Computed values

Crystal  Space group  System  Theory  Remark  Result
Ge  -  H interstitial defect paired with a vacancy, at the measured lattice, charge -3, C3v symmetry, local vibrational mode: the highest of 2, mainly a stretch of Ge-H  RPBE  the cell may be too small  harmonic wavenumber for a supercell of 64 lattice sites with single-k-point sampling 1855 cm-1
Ru_4 cluster on the clean α-MoO3(010) surface  -  most stable cluster geometry obtained, surface reaction not included  r2SCAN+rVV10  this method missed its lab check; an atom lies within the surface  adatom detachment energy (one atom, final state an isolated adatom) 0.98 eV
H_i near the interface of nitrided SiO2 with polar-face 4H-SiC  -  3.5 Å into the amorphous SiO2 from interface 1, the Si face, (0001), of 4H-SiC against nitrided SiO2, bonded to 1 O at charge +1, bonded to 1 Si at charge -1, Fermi level at the VBM of 4H-SiC, against H2 molecules  HISS  one site in one model; not checked against measurements  formation energy (q = 0) 2.29 eV; formation energy (q = -1) 4.43 eV
(110)-oriented Si surface capped with H atoms  -  neutral Sb atom on Si's site, in-plane supercell area of 1.25 nm²  HSE06-D3(BJ)//r2SCAN+rVV10  its electronic state is in doubt; its k-points omit Γ, so the gap may be too wide  calculated gap of the thin slab with its surface states (with Sb in the top atomic layer) 0.12 eV; highest occupied level of the slab (with Sb in the top atomic layer, relative to vacuum) -3.05 eV; lowest unoccupied level of the slab (with Sb in the top atomic layer, relative to vacuum) -2.94 eV; calculated gap of the thin slab with its surface states (with Sb in the second atomic layer) 0.12 eV; highest occupied level of the slab (with Sb in the second atomic layer, relative to vacuum) -3.22 eV; lowest unoccupied level of the slab (with Sb in the second atomic layer, relative to vacuum) -3.10 eV
a-InGaZnO (In:Ga:Zn = 2:1:1)  -  O atom (bonded to 2 In and 1 Zn; 3.34 Å from the defect) at an O vacancy holding one H (charge +1; as H on metal; the missing O was bonded to 4 In; nearest metals In at 2.0 Å, In at 2.3 Å, In at 2.5 Å, In at 2.7 Å and In at 3.6 Å)  r²SCAN  such values missed their lab check; a learned potential made the glass; the sign means little, as η is near 1  C_Q(¹⁷O) -3.37 MHz; quadrupole asymmetry parameter η 0.94
F-covered Cu(110) at a coverage of 11.2 F atoms/nm², starting from the clean surface  -  surface area of 0.72 nm² per cell  r2SCAN+rVV10  a rebuilt layer, which a real surface needn't reach  mean net atomic charge (Bader) before modification, surface Cu that gains 1 added F neighbours -0.01 e; mean QTAIM (Bader) atomic charge of surface Cu in the modified surface, 1 added F attached 0.20 e; mean interatomic distance, prior to modification, along the Cu–Cu back bonds that stay intact, for surface Cu binding 1 added F 2.516 Å; avg. Cu-Cu back bond length, modified surface, intact bonds, surface Cu with 1 added F 2.522 Å
reduced-density amorphous InGaZnO4 (ρ = 5.53 g cm⁻³)  -  24 Zn atoms, defect-free, melt-quenched sample 4  r²SCAN  not checked against measurements; a learned potential made the glass  one-sigma scatter of initial-state 1s BE shifts among Zn atoms 0.38 eV; lowest Zn 1s core-electron binding energy (CEBE) shift from the site average in the initial-state picture -0.70 eV; largest upward shift of the Zn 1s core-level binding energy from its site-averaged value (initial-state model) 0.68 eV
hydroxyl-covered monoclinic HfO2(-111) with OH densities of 2.3 nm⁻² (terminal) and 2.3 nm⁻² (bridging)  -  surface Hf atom (bonded to 7 O; 1.8 Å below the adsorbate-free surface's top heavy atom) beside reacted HCOOH (split into CHO2 (on Hf) and H (on O)), coverage = 0.76/nm2  r2SCAN+rVV10  other products may be lower  minimum bond distance r_min(Hf–O) 2.06 Å; maximum Hf–O bond length 2.28 Å
dissociation of adsorbed IrI3 into adsorbed IrI2 and an adsorbed I atom on Si-terminated IrSi(011) (axes b < a < c)  -  -  r2SCAN+rVV10//rev-vdW-DF2  this method puts whole depositions too far uphill  reaction energy at infinite separation of the adsorbed species -0.46 eV
gas-phase reaction NiCp2 → NiCp + Cp  -  -  a collision-limit estimate on ωB97M(2)//PBE0-D3(BJ) with Lindemann falloff  not checked against measurements  upper bound on the rate constant as log10(k/s⁻¹), 300 °C, 100 Pa N2 -12.8
quartz (SiO2)  P3_221  N-for-O substitution paired with a Mg-for-Si substitution, charge +2, spin 1/2, about C1 symmetry, nucleus: Si with 4 O at 1.60 to 1.69 Å, 2.65 Å from the atom with the most spin  r2SCAN on HSE06 geometries  the isotropic part lacks core polarization  Si-29 contact hyperfine constant -85.4 MHz; b(²⁹Si) (A∥ = a + 2b) -6.20 MHz
Rh(CH2CHCH2)(CH2CHCH)* dissociation into Rh(CH2CHCH2)* and CH2CHCH* on Rh(211)  -  -  RPBE//rev-vdW-DF2  the saddle has no imaginary mode on a rigid slab  activation energy from the adsorbed reactant 0.12 eV
nitrogen vacancy near the Si3N4/Si(111) interface  -  z = 5.1 Å into a-Si3N4 (z = 0 at interface 2), bonding neighbors: 3 Si  HISS  one site in one model; one charge is only metastable; not converged with the cell's size; the same calculation in HSE06 missed its lab check  (+1/0) charge transition level above the Si VBM 2.13 eV
gas-phase dissociation ScCl2(OEt)⁻ → ScCl2 + OEt⁻  -  -  ωB97M-V//ωB97X-D3(BJ)  not checked against measurements; unsure, as CCSD(T) disagrees  ΔE of dissociation at 0 K 4.65 eV
α-AlF3(01-12) + 1 AlF3  -  ligand transfer F* + HCl → Cl* + HF, which hands Cl to the added Al atom (originally bonded to 5 F), surface area of 1.92 nm² per cell  r2SCAN+rVV10  this method missed its lab check on barriers; a higher saddle may lie on the way; the barrier may be largely the molecule's release from another site  intrinsic barrier from the adsorbed state 1.62 eV; transition state energy with respect to the separated reactants 0.54 eV; reverse activation energy from the adsorbed products 0.48 eV
appearance of O⁺ from gaseous TaO2Br under electron impact (co-products: TaOBr + 2 e⁻)  -  -  PBE0-D3(BJ)//ωB97X-D3(BJ)  not checked against measurements; a ground state's spin is unsure  thermodynamic threshold energy at 0 K 20.61 eV